crystal & symmetry & system & functional & remark & result \\
\hline
CIN & Pmmn & - & r2SCAN+D3(BJ) & doubtful & m$_h$* (harmonic average over directions) 1.182 m_e \\
TlMoOCl$_4$ & C2 & uniaxial strain ∥ [001]: +3% & r2SCAN50 & - & magnetization M 0.14 μB/atom \\
TlGaMn$_4$ & Cmmm & - & SevenNet-l3i5 (machine-learned potential) & doubtful: it relaxed to a cell whose proportions differ from the given one's by over 8% & volume per atom 14.0 Å³/atom \\
Al$_2$In$_4$P$_3$Sb$_2$As & R3 & (10$\bar{1}$0) biaxial strain, ε$_∥$ = -2.25%, ε$_⊥$ = 0 & vdW-DF2 & - & energy relative to the unstrained structure 10.25 meV/atom; mean in-plane normal stress in the tension-positive convention -2.544 GPa \\